Simulation summary

| compound | space group | case | method | result |
|---|---|---|---|---|
| VCsCl6 | R-3m | - | r2SCAN+SOC | mean atomic volume 30.3 Å³ per atom |
| MgCo6GaC2 | Fm-3m | spins ferromagnetic | DFT-PBEsol | density of states within about 0.2 eV of the Fermi energy 0.724 states/eV per atom; spin polarisation near the Fermi level -28.69 %; highest spin moment of any atom 0.171 μ_B |
| C28H14O6 | P21/c | at 4 GPa | DFT-r2SCAN | electron effective mass m* 1.81 m0 |
| CeTeF | P4/nmm | - | SevenNet-l3i5 (machine-learned potential) | E_f -2.52 eV/atom |